Computed values

Q: What does r2SCAN with semicore states give for a Zn atom (bonded to 3 O at 1.84 to 1.96 Å) in low-density non-crystalline InGaZnO4 (mass density 4.75 g/cm³) (defect-free, melt-quenched sample 7) (remark: such values missed their lab check; a learned potential made the glass)?
A: The quadrupole coupling C_Q of ⁶⁷Zn is 54.4 MHz.